crystal & symmetry & system & expt. & functional & remark & formation energy from the elements [eV/atom] \\
\hline
rhombohedral Al2Ga5P4Sb3 & R3m & - & - & MS0 & doubtful: it includes the strain energy of another functional's geometry & -0.26 \\
tetragonal ClFeMoSe4 & P4/nmm & - & - & rVV10 & - & -0.11 \\
cubic Pb7SnS8 (lead tin sulfide) & Fm-3m & - & - & r²SCAN & - & -0.64 \\
Sr2Co3Ag4 & Fmmm & - & - & MACE-MPA-0 (machine-learned potential) & not the ground state & 0.11 \\
Fe6AlSi & P-6m2 & - & - & WC & doubtful: it includes the strain energy of another functional's geometry & -0.22 \\
orthorhombic W2Mo2CrC5 (tungsten molybdenum chromium carbide) & Amm2 & - & - & LDA & doubtful: it includes the strain energy of another functional's geometry & -0.16 \\
tetragonal Ru-Ni-Al compound RuNi4Al5 & P4/mmm & - & - & LAK & doubtful: it includes the strain energy of another functional's geometry & -0.65 \\
trigonal ordered NbS0.5Se0.5Te & P3m1 & P3m1 order with 20% unlike pairs & - & PET-OMAD-S (machine-learned potential) & doubtful: it includes the strain energy of another functional's geometry & -0.72 \\
cubic V-W-Fe compound VWFe4 & F-43m & - & - & BEEF-vdW & doubtful & 0.03 \\
tetragonal F2O3Sr2Ti & P4/nmm & - & - & vdW-DF-C09 & doubtful: it includes the strain energy of another functional's geometry & -3.75 \\
TiNi3 & I4/mmm & - & TiNi3 (D024, P63/mmc): formation enthalpy -140 kJ/mol, or -0.363 eV/atom & RPA@PBEsol & doubtful: it includes the strain energy of another functional's geometry & -0.37 \\
hexagonal ScZrSnN (scandium zirconium tin nitride) & P-6m2 & - & - & MACE-MPA-0 (machine-learned potential) & - & -1.24 \\
tetragonal Nb-Ag compound NbAg & P4/mmm & - & - & MACE-MPA-0 (machine-learned potential) & - & 0.23 \\
tetragonal LuOSbZn & P4/nmm & - & - & PBEsol & - & -1.64 \\
tetragonal Pb2SnTiO6 (lead tin titanium oxide) & P4mm & - & - & PBEsol & - & -1.95 \\
tetragonal Ba-Pd-Au-Ga compound Ba2PdAu3Ga4 & P-4m2 & - & - & PET-OMat-S (machine-learned potential) & - & -0.61 \\
Mg5ZnSTe5 & P3m1 & - & - & r²SCAN+rVV10 & - & -1.02 \\
Ba3SrSi2O8 & Amm2 & - & - & PBEsol & - & -2.86 \\
monoclinic Bi3GaS3Te3 & Pm & - & - & r²SCAN+rVV10 & - & -0.37 \\
hexagonal RbHfBr3 (rubidium hafnium bromide) & P6_3/mmc & - & - & rev-vdW-DF2 & doubtful: it includes the strain energy of another functional's geometry & -1.48 \\
cubic Cr-Co compound Cr3Co & Pm-3n & - & - & LDA & doubtful: it includes the strain energy of another functional's geometry & 0.04 \\
orthorhombic Cu3Ge & - & - & - & BEEF-vdW & doubtful: it includes the strain energy of another functional's geometry & 0.03 \\
monoclinic Al2As5In4N & Pm & - & - & MACE-MPA-0 (machine-learned potential) & - & -0.20 \\
rhombohedral BaF6Si & R-3 & - & BaF6Si (R-3m): formation enthalpy -2894 kJ/mol (298 K) & r²SCAN & - & -3.80 \\
ZrRh6Au2 & Immm & - & - & r²SCAN & - & -0.23 \\
trigonal CrInO4 (chromium indium oxide) & P-3m1 & - & - & mBEEF & doubtful: it includes the strain energy of another functional's geometry & -1.66 \\
Pb3Hg2S2Te3 & Cm & - & - & PET-OMAD-S (machine-learned potential) & - & -0.26 \\
tetragonal TaTi3P2 (tantalum titanium phosphide) & I4mm & - & - & AM05 & doubtful: it includes the strain energy of another functional's geometry & -1.02 \\
trigonal S6Se4TaTi4 & P3m1 & - & - & BEEF-vdW & doubtful: it includes the strain energy of another functional's geometry & -1.18 \\
monoclinic Al6As2N3Sb & Cm & - & - & optB88-vdW & doubtful: it includes the strain energy of another functional's geometry & -0.78 \\
rhombohedral Cr-Fe-Ni compound CrFe5Ni & R3m & - & - & r²SCAN & doubtful & 0.18 \\
orthorhombic V3GaN (vanadium gallium nitride) & Cmcm & - & - & LDA & doubtful: it includes the strain energy of another functional's geometry & -0.86 \\